tetragonal Mo5 Nb1 W2 (space group P-4m2)
functional: r²SCAN
remark: doubtful
alloy formation enthalpy from the Pm-3n parent compounds Nb3W and Mo3W: -17.82 meV atom⁻¹

CaMgLaAg (space group F-43m)
functional: N12-SX
calculated band gap Eg: 0.00 eV